Simulation summary

intermetallic Li2PtSn [F-43m], (110) facet by r2SCAN+rVV10 -> work function Φ 4.06 eV
Zr6CO2 [P-31m], (11-21) surface by DFT-r2SCAN -> work function Φ 3.50 eV
Ta10Ge6Si [P-31m], (10-12) surface by DFT-r2SCAN -> work function Φ 4.00 eV
thorium manganese arsenide (ThMnAs2) [P-3m1], (10-10) facet by DFT-r2SCAN -> work function Φ 4.16 eV